Computed values

Formula; Space group; Functional; Result; experiment
VRb2TeSe2; #12; r²SCAN+rVV10 shifted to the HSE06 gap; "refractive index for 589 nm light polarised parallel to the b-axis 2.17; real part of the refractive index at 589 nm with the electric field 11° off the a axis 2.51; index of refraction at 589 nm for light polarized 24° from the c-axis 2.87"; -
Nb3Rb2Cl9; #12; r²SCAN+rVV10 shifted to the HSE06 gap; "refractive index at 589 nm nearly normal to the ab plane 1.90; refractive index for 589 nm light polarised parallel to the b-axis 1.90; real part of the refractive index at 589 nm with the electric field 4° off the a axis 2.02"; -
VAlLa3Se7; #173; r²SCAN+rVV10 shifted to the HSE06 gap; "no(589 nm) 2.76; real part of the refractive index for E ∥ c at 589 nm 2.77"; -
AuHgNaS2; #49; r²SCAN+rVV10 shifted to the HSE06 gap; "a-axis refractive index at 589 nm 2.54; refractive index for 589 nm light polarised parallel to the b-axis 2.81; real part of the refractive index for E ∥ c at 589 nm 2.71"; -
Pu2BaRb3O9; #8; r²SCAN shifted to the HSE06 gap; "real part of the refractive index at 589 nm with the electric field 32° off the a axis 2.15; index of refraction at 589 nm for light polarized 32° from the c-axis 2.22; RI at 589 nm (vibration direction 3° from b) 2.23"; -
Pb4SeCl6; #8; r²SCAN+rVV10 shifted to the HSE06 gap; "real part of the refractive index at 589 nm with the electric field 51° off the a axis 2.51; refractive index for 589 nm light polarised parallel to the b-axis 2.53; index of refraction at 589 nm for light polarized 20° from the c-axis 2.58"; -
Sc2O5Se; #14; r²SCAN shifted to the HSE06 gap; "refractive index for 589 nm light polarised parallel to the b-axis 1.90; a-axis refractive index at 589 nm 1.93; n(589 nm, E ⊥ ab) 1.98"; -
CrBa2F6; #64; r²SCAN+U shifted to the HSE06 gap; "a-axis refractive index at 589 nm 1.58; refractive index for 589 nm light polarised parallel to the b-axis 1.60; real part of the refractive index for E ∥ c at 589 nm 1.61"; -
AuK2PO4; #11; r²SCAN shifted to the HSE06 gap; "real part of the refractive index at 589 nm with the electric field 24° off the a axis 1.69; index of refraction at 589 nm for light polarized 28° from the c-axis 1.79; refractive index for 589 nm light polarised parallel to the b-axis 2.04"; -
BiTl5Se4; #12; r²SCAN shifted to the HSE06 gap with spin–orbit coupling; "real part of the refractive index at 589 nm with the electric field 18° off the a axis 4.18; index of refraction at 589 nm for light polarized 43° from the c-axis 4.51; refractive index for 589 nm light polarised parallel to the b-axis 4.61"; -
GaAgS2; #31; r²SCAN shifted to the HSE06 gap; "a-axis refractive index at 589 nm 2.67; refractive index for 589 nm light polarised parallel to the b-axis 2.95; real part of the refractive index for E ∥ c at 589 nm 2.91"; GaAgS2 (I-42d): refractive index 2.3548 (at 10000 nm, in the basal plane), refractive index 2.29 (single crystal, at 10600 nm, along c, 293 K)
Pb3Cs2F8; #12; r²SCAN shifted to the HSE06 gap; "refractive index at 589 nm nearly parallel to a* 1.60; index of refraction at 589 nm for light polarized 6° from the c-axis 1.63; refractive index for 589 nm light polarised parallel to the b-axis 1.63"; -
SnTlCsS3; #2; r²SCAN+rVV10 shifted to the HSE06 gap; "real part of the refractive index at 589 nm with the electric field 4° off the a axis 2.31; RI at 589 nm (vibration direction 52° from b) 2.44; index of refraction at 589 nm for light polarized 44° from the c-axis 2.53"; -
Dy3Si3O10F; #14; r²SCAN shifted to the HSE06 gap; "refractive index for 589 nm light polarised parallel to the b-axis 1.72; real part of the refractive index at 589 nm with the electric field 5° off the a axis 1.74; refractive index at 589 nm nearly normal to the ab plane 1.75"; -
Ca6As2PN; #14; r²SCAN+rVV10 shifted to the HSE06 gap; "real part of the refractive index at 589 nm with the electric field 59° off the a axis 3.20; index of refraction at 589 nm for light polarized 24° from the c-axis 3.27; refractive index for 589 nm light polarised parallel to the b-axis 3.41"; -
Sr11P10; #71; r²SCAN+rVV10 shifted to the HSE06 gap; "a-axis refractive index at 589 nm 3.60; refractive index for 589 nm light polarised parallel to the b-axis 3.86; real part of the refractive index for E ∥ c at 589 nm 3.63"; -
NaMn2Mo2O10H3; C2/m; r²SCAN+U shifted to the HSE06 gap; "refractive index for 589 nm light polarised parallel to the b-axis 1.97; index of refraction at 589 nm for light polarized 10° from the c-axis 1.99; real part of the refractive index at 589 nm with the electric field 36° off the a axis 2.09"; -
NiMn2V3P6O24; #146; r²SCAN+U shifted to the HSE06 gap; "no(589 nm) 2.01; real part of the refractive index for E ∥ c at 589 nm 2.07"; -
RbY5Se8; C2/m; r²SCAN+rVV10 shifted to the HSE06 gap; "index of refraction at 589 nm for light polarized 15° from the c-axis 2.51; real part of the refractive index at 589 nm with the electric field 29° off the a axis 2.58; refractive index for 589 nm light polarised parallel to the b-axis 2.64"; -
LiNa2P; #194; r²SCAN shifted to the HSE06 gap; "no(589 nm) 2.77; real part of the refractive index for E ∥ c at 589 nm 3.11"; -
Tm2PbSe4; #62; r²SCAN+rVV10 shifted to the HSE06 gap; "a-axis refractive index at 589 nm 3.09; refractive index for 589 nm light polarised parallel to the b-axis 3.10; real part of the refractive index for E ∥ c at 589 nm 3.10"; -
CrSrAtO6; #149; r²SCAN shifted to the HSE06 gap; "no(589 nm) 1.03; real part of the refractive index for E ∥ c at 589 nm 2.02"; -
BiErBa2O6; #12; r²SCAN shifted to the HSE06 gap; "refractive index for 589 nm light polarised parallel to the b-axis 2.08; RI (589 nm, ⊥ bc plane) 2.08; real part of the refractive index for E ∥ c at 589 nm 2.09"; -
CaAg2SiSe4; I222; r²SCAN+rVV10 shifted to the HSE06 gap; "a-axis refractive index at 589 nm 3.04; refractive index for 589 nm light polarised parallel to the b-axis 2.69; real part of the refractive index for E ∥ c at 589 nm 2.98"; -